DFT results

formula & space group & case & theory & remark & theoretical VBM–CBM gap [eV] & measured \\
\hline
Zr2VAu & P4/mmm, tetragonal & - & r²SCAN & - & 0.00 & - \\
MgCr2Cl6 & C2/m, monoclinic & - & HSE06 & - & 2.54 & - \\
Sr2TaO4 & I4/mmm & +3% uniaxial strain along [100] & LDA & - & 0.00 & - \\
Pb6S5Se & C2/m & +1.6% uniaxial strain along [100], other dimensions held & M06-SX & - & 0.89 & - \\
alpha-Sb2Te3 & - & +2.4% shear strain between [11-20] and [1-100] & r²SCAN+D3(BJ) & - & 0.19 & unstrained Sb2Te3 (tetradymite, R-3m): band gap = 0.3 eV (298 K) \\
MgVO3 & Cmcm, orthorhombic & -3% biaxial strain in the (010) plane, other dimensions held & DSH & - & 6.96 & - \\
EuPt4Ag & F-43m, cubic & - & PBEsol & not the ground state & 0.00 & - \\
RePt3O6 & Cmmm, orthorhombic & on the lattice of MnPt3O6 & SOGGA & - & 0.00 & - \\
Ru3Ni & Pmm2, orthorhombic & +1.5% biaxial strain in the (001) plane & vdW-DF-cx & - & 0.00 & - \\
Hg2SeTe & Cm, monoclinic & - & r²SCAN & - & 0.00 & - \\
Ir3AgCu2 & P3m1, trigonal & -0.5% biaxial strain in the (10-10) plane & r²SCAN & - & 0.00 & - \\
ScP & P-6m2 & +3% uniaxial strain along [11-20] & r²SCAN & - & 0.00 & unstrained ScP (Fm-3m): band gap = 1.1 eV \\